{"formula": "TiIrO₄", "sg": "Cmmm, No. 65", "xc": "PBEsol", "density of states within about 0.2 eV of the Fermi level [states/eV per atom]": 0.371}
{"formula": "wurtzite BP", "case": "+1% biaxial strain in the (0001) plane, other dimensions held", "xc": "r2SCAN", "mean distance to the nearest neighbour [Å]": 1.973, "shortest distance from P to its first shell of neighbours [Å]": 1.973, "longest distance from P to its first shell of neighbours [Å]": 1.983}